With r²SCAN, we obtain for Y replacing Zr in zircon (ZrSiO4) (charge -1) (remark: such values missed their lab check) an initial-state O 1s binding-energy shift from the perfect crystal (mean over 4 atoms 2.2 Å from the defect's centre) of -0.72 eV and an initial-state O 1s binding-energy shift from the perfect crystal (mean over 4 atoms 2.4 Å from the defect's centre) of -0.61 eV.